Computed values

Cd₅PbS₃Te₃ in No. 8, neutral tellurium vacancy defect (Vac(Te)) (next to 2 Cd and 2 Pb), vs. pure elements, 36 atoms/cell | rMS-RPBEl (remark: doubtful: it includes the strain energy of another functional's geometry) | ΔEf 0.9 eV
(100) GeLaNi surface in No. 129, 6.3 Å thick layer | r²SCAN | surface energy 1.1 J m⁻²